Computed values

Crystal  Case  Method  Mean length of its Ge-Ge bonds to the surface (before the kick) [Å]  Mean Ge-F bond length within the group (before the kick) [Å]  Total Bader charge of the group (before the kick) [e]
HF/Ge(100) at a coverage of 6.3 HF per nm² (starting from the clean p(2×2) buckled-dimer surface)  recoil ejection of GeF2 from the surface, kick along the outward normal to the group GeF2 as a whole, which has 2 Ge-Ge bonds to the surface and whose Ge lies 3.38 Å below the highest atom, 1.28 nm² cell at 0 K  r2SCAN  2.42  1.77  -0.27